compound	case	method	remark	E$_{des}$ of the etch product [eV]
fluorinated monoclinic ZrO$_{2}$($\bar{1}$11) surface at a F coverage of 18.0 nm⁻²	reaction Zr(CH3COO)* + 3 F* → Zr vacancy + ZrF3(CH3COO)(g) at a top Zr atom (originally bonded to 6 F; already out on the surface, 6.4 Å from its lattice site), with surface reconstruction, 1.33 nm² surface cell	r²SCAN+rVV10	not checked against measurements; the surface has many rebuilt forms, and lower ones may exist; the surface is metastable, as it has a lower form	3.17